Computed values

According to rev-vdW-DF2, the reaction Ru(tmm)(CO)3* → Ru(tmm)(CO)2* + CO* on Ru(0001) precovered with 5.0 O per nm² (1.59 nm² cell, tmm: trimethylenemethane) (remark: this method missed its lab check on clean surfaces' barriers; the clean surface's value is doubtful) has a transition-state energy relative to that on the clean surface, both referenced to the gas phase of 0.69 eV.